Simulation summary

macedonite (O3PbTi), Bi dopant on a Ti site
functional: r²SCAN with HSE06 band edges
remark: a further charge may be stable; this method missed its lab check
highest stable charge state: 1 e
lowest stable net charge: -1 e